Computed values

According to DFT-r2SCAN, an O atom (bonded to 1 In, 1 Ga and 1 Zn; 2.77 Å from the defect) at an O vacancy holding one H (charge -1; as H on metal; the missing O was bonded to 2 Ga and 1 Zn; nearest metals Ga at 1.9 Å, Zn at 2.1 Å, Ga at 2.7 Å, Ga at 3.1 Å and Zn at 3.4 Å) in am-InGaZnO4 (remark: such values missed their lab check; a learned potential made the glass; it may ionize in a larger cell; metals trap two of the electrons, and in HSE06 such forms are almost never as stable as charge +1) has a NQCC C_Q for ¹⁷O of 4.14 MHz and an EFG asymmetry parameter η of 0.54.